First-principles data

1. monoclinic Ti2RhSi2 (001) (C2/m), 7.9 Å thick: DFT (LDA) E_vac − EF 3.8 eV
2. L12 AuCu3 (Pm-3m), (311) surface, 6.7 Å film: DFT-r2SCAN calculated bandgap energy 0.0 eV [measured: bulk AuCu3 (Pm-3m): band gap 0 eV (a metal, no gap)]
3. alpha-PbCl2-type MnF2 (001), 6.9 Å thick: HSEsol (remark: not the ground state) largest atomic spin magnetic moment 4.414 μ_B
4. monoclinic AgBi2Se3Cl (010) (P2_1/m), 4.1 Å thick: DFT (LDA) calculated smallest direct gap 1.402 eV
5. monoclinic In2AlP3 (Pm), neutral P_i defect, supercell size: 24 atoms: r2SCAN+D3(BJ)-ATM (remark: doubtful: the moment doesn't fit the electron count, so bands are partly filled on this k-mesh) total spin moment per cell 0.778 μ_B, largest atomic spin magnetic moment 0.198 μ_B
6. D024 TiPt3 (0001) (P6_3/mmc), 15.7 Å thick: MEAM (force field) surface energy 2.2 J/m^2
7. monoclinic BaHfAs2O8 (C2/m): DFT-r2SCAN volume 16 A^3/atom
8. BaCaSi (Pnma), (010) surface, 7.5 Å film: DFT-PBEsol EA 2.8 eV
9. C40 CrSi2, Y_Cr defect, dopant: Y, 11.1%: TASK (remark: doubtful) total spin moment per cell 1.039 μ_B, largest atomic spin magnetic moment 0.648 μ_B
10. tetragonal Al4Si (110) (I4/m), 13.2 Å thick: DFT-r2SCAN N(E) within ~0.2 eV of EF 0.394 states/eV per atom
11. orthorhombic Co3Si (001) (Cmcm), 5.5 Å thick: DFT-PBEsol E_vac − EF 5.0 eV
12. tetragonal Cs2N3Br (100) (P4/mbm), 9.4 Å thick: HSEsol EA 0.9 eV
13. orthorhombic ordered Rb0.75K0.25CO (Amm2): DFT-HSE06 (remark: doubtful: the cell and its end members may not have kept one structure) mixing energy relative to KCO and RbCO in the I4/mmm structure 4.226 meV atom⁻¹
14. cubic Sc3SiC (Pm-3m), In_Si defect, site fraction 1/7: HSEsol N(E) within ~0.4 eV of EF 0.352 states/eV per atom
15. Gd2O3, (0001) slab, thickness ~12 Å, Se replacing the outermost O atoms: DFT-PBEsol magnetization M 2.8 μB per atom
16. triclinic Zr3Ge (P1), neutral Zr_Ge defect, supercell size: 32 atoms: AM05 N(E) within ~0.4 eV of EF 1.005 states/eV per atom